Compound, System, Functional, Remark, Result
"MeOH adsorbed on fluorinated anatase TiO2(001), with 4.7 terminal F per nm²", "coverage 0.78 per nm², intact", r2SCAN+rVV10, the real surface's reconstruction is left out, closest bonding distance of adsorbate O to surface Ti 2.06 Å; shortest H···F hydrogen-bond distance (adsorbate O-H donor) 1.92 Å; largest change in C-O bond length on adsorption 0.023 Å; largest change in O-H bond length on adsorption 0.019 Å; largest change in C-H bond length on adsorption -0.009 Å
H:3C-SiC(001) (2×1 reconstruction), "reaction AlCH3(g) + H* → AlH(CH3)* (insertion in a surface bond) at a surface Si atom, 1.52 nm² cell", HSE06-D3(BJ)//r2SCAN+rVV10, not checked against measurements, activation energy from the adsorbed state 0.86 eV; relative energy of the transition state (zero = separated reactants) 0.16 eV; reverse barrier 2.04 eV
reaction MoH2Cp2* + H* → MoHCp2* + H2* on Mo(321) precovered with 10.8 H per nm², 1.67 nm² cell, r2SCAN+rVV10//rev-vdW-DF2, "the same calculation in rev-vdW-DF2 missed its lab check on clean surfaces' barriers; an adsorbate's ring lies on the surface, and has nearly left its metal; the barrier may be too high, as the path starts above the reactants' lowest state", reaction barrier referenced to the separately adsorbed reactants 2.49 eV
short-circuited Mo(110)/wurtzite Al₀.₆₇Sc₀.₃₃N(0001)/Mo(110) capacitor, "8 cation planes thick, ordered alloy with zigzag chains of the rarer cation, bcc Mo strained to fit the film, abrupt single-domain model, with Ru in place of the metal of the electrode's first plane at its top interface, at the bottom electrode", RPBE on r2SCAN+rVV10 geometries, the same calculation in r2SCAN+rVV10 missed its lab check; an electrode reconstructed; includes any change in the interface's bonding, switching-induced shift of the electron injection barrier (P away from minus toward the electrode) -0.28 eV